HSE06 on r2SCAN geometries run on amorphous InGaZnO4 (cooled at 3 K/ps), O atom (bonded to 1 In, 1 Ga and 1 Zn; 3.66 Å from the defect) at an O vacancy (charge 0; the missing O was bonded to 2 In, 1 Ga and 1 Zn; nearest metals Ga at 1.5 Å, Zn at 1.8 Å, In at 2.0 Å, In at 2.5 Å and Zn at 3.3 Å) (remark: such values missed their lab check; a learned potential made the glass; the sign means little, as η is near 1) finished: nuclear quadrupole coupling constant C_Q of ¹⁷O = -3.37 MHz
HSE06 on r2SCAN geometries run on amorphous In-Zn oxide (In:Zn = 1:3), O atom (bonded to 2 In and 2 Zn; 3.50 Å from the defect) at interstitial H (charge -1; as a hydroxyl; nearest metals Zn at 2.2 Å, Zn at 2.3 Å, In at 2.5 Å, In at 2.6 Å and In at 2.6 Å) (remark: such values missed their lab check; a learned potential made the glass; it may ionize in a larger cell; metals trap two of the electrons, and in HSE06 such forms are almost never as stable as charge +1; includes a lasting rearrangement of the glass) finished: nuclear quadrupole coupling constant C_Q of ¹⁷O = -2.21 MHz
HSE06 on r2SCAN geometries run on amorphous indium gallium zinc oxide with an atomic ratio of In:Ga:Zn = 1:1:2, O atom (bonded to 1 In and 3 Zn; 3.29 Å from the defect) at interstitial H (charge +1; as a hydroxyl; nearest metals In at 2.5 Å, In at 2.6 Å, Zn at 2.7 Å, In at 2.8 Å and Zn at 2.8 Å) (remark: such values missed their lab check; a learned potential made the glass) finished: nuclear quadrupole coupling constant C_Q of ¹⁷O = 4.28 MHz
r2SCAN run on amorphous Ga-Zn oxide (Ga:Zn = 5:1), O atom (bonded to 2 Ga and 1 Zn; 3.09 Å from the defect) at an O vacancy holding one H (charge +1; as H on metal; the missing O was bonded to 3 Ga; nearest metals Ga at 2.0 Å, Ga at 2.4 Å, Ga at 2.5 Å, Ga at 3.1 Å and Zn at 3.5 Å) (remark: such values missed their lab check; a learned potential made the glass) finished: nuclear quadrupole coupling constant C_Q of ¹⁷O = 5.18 MHz, EFG asymmetry parameter η = 0.70
r2SCAN run on amorphous In-Ga-Zn oxide (In:Ga:Zn = 5:1:6), O atom (bonded to 2 In and 2 Zn; 2.87 Å from the defect) at an O vacancy holding two H (charge 0; as two H on metals; the missing O was bonded to 3 In; nearest metals In at 2.0 Å, In at 2.4 Å, In at 2.5 Å, In at 2.6 Å and In at 3.1 Å) (remark: such values missed their lab check; a learned potential made the glass; includes a lasting rearrangement of the glass) finished: nuclear quadrupole coupling constant C_Q of ¹⁷O = -1.25 MHz, EFG asymmetry parameter η = 0.82
HSE06 on r2SCAN geometries run on amorphous In-Ga-Zn oxide (In:Ga:Zn = 1:1:4), O atom (bonded to 3 In and 1 Zn at 2.15 to 2.32 Å), defect-free, quenched sample 4 (remark: such values missed their lab check; a learned potential made the glass) finished: nuclear quadrupole coupling constant C_Q of ¹⁷O = 2.60 MHz
HSE06 on r2SCAN geometries run on amorphous indium gallium zinc oxide with an atomic ratio of In:Ga:Zn = 4:2:3, O atom (bonded to 1 In and 2 Ga; 3.01 Å from the defect) at an O vacancy (charge 0; the missing O was bonded to 1 In, 1 Ga and 1 Zn; nearest metals Ga at 1.6 Å, Zn at 1.7 Å, In at 2.3 Å, In at 3.0 Å and Zn at 3.1 Å) (remark: such values missed their lab check; a learned potential made the glass) finished: nuclear quadrupole coupling constant C_Q of ¹⁷O = 5.49 MHz
LAK on r2SCAN geometries run on amorphous gallium zinc oxide with an atomic Ga:Zn ratio of 1:2, O atom (bonded to 1 Ga and 2 Zn; to 1 Ga and 3 Zn without the defect; 2.79 Å from the defect) at an O vacancy holding one H (charge -1; as H on metal; the missing O was bonded to 4 Zn; nearest metals Zn at 1.6 Å, Zn at 1.8 Å, Zn at 1.9 Å, Zn at 2.1 Å and Zn at 2.9 Å) (remark: such values missed their lab check; a learned potential made the glass; it may ionize in a larger cell; metals trap two of the electrons, and in HSE06 such forms are almost never as stable as charge +1) finished: nuclear quadrupole coupling constant C_Q of ¹⁷O = 4.00 MHz
HSE06 on r2SCAN geometries run on amorphous Ga2O3, O atom (bonded to 3 Ga; 3.78 Å from the defect) at interstitial H (charge -1; as H on metal; nearest metals Ga at 1.6 Å, Ga at 2.8 Å, Ga at 2.9 Å, Ga at 3.0 Å and Ga at 3.2 Å) (remark: such values missed their lab check; a learned potential made the glass; usually not the lowest form at this charge) finished: nuclear quadrupole coupling constant C_Q of ¹⁷O = 7.40 MHz
r2SCAN run on amorphous In-Ga-Zn oxide (In:Ga:Zn = 2:1:1), O atom (bonded to 3 Ga; 3.30 Å from the defect) at an O vacancy holding one H (charge -1; as H on metal; the missing O was bonded to 1 Ga and 2 Zn; nearest metals Zn at 1.6 Å, Ga at 1.6 Å, Zn at 2.2 Å, Zn at 2.6 Å and In at 3.3 Å) (remark: such values missed their lab check; a learned potential made the glass; the structure isn't a minimum in HSE06; it may ionize in a larger cell; metals trap two of the electrons, and in HSE06 such forms are almost never as stable as charge +1) finished: nuclear quadrupole coupling constant C_Q of ¹⁷O = 4.36 MHz, EFG asymmetry parameter η = 0.58
LAK on r2SCAN geometries run on amorphous In-Ga oxide (In:Ga = 3:1), O atom (bonded to 3 Ga; 3.02 Å from the defect) at an O vacancy (charge 0; the missing O was bonded to 1 In and 2 Ga; nearest metals Ga at 1.5 Å, In at 1.9 Å, Ga at 2.4 Å, Ga at 2.7 Å and Ga at 3.5 Å) (remark: such values missed their lab check; a learned potential made the glass) finished: nuclear quadrupole coupling constant C_Q of ¹⁷O = 6.72 MHz
HSE06 on r2SCAN geometries run on amorphous indium zinc oxide with an atomic In:Zn ratio of 2:1, O atom (bonded to 3 In; 3.32 Å from the defect) at an O vacancy holding one H (charge -1; as H on metal; the missing O was bonded to 3 In; nearest metals In at 2.0 Å, In at 2.0 Å, In at 2.2 Å, In at 3.3 Å and In at 3.8 Å) (remark: such values missed their lab check; a learned potential made the glass; the structure isn't a minimum in HSE06; it may ionize in a larger cell; metals trap two of the electrons, and in HSE06 such forms are almost never as stable as charge +1; includes a lasting rearrangement of the glass) finished: nuclear quadrupole coupling constant C_Q of ¹⁷O = 5.24 MHz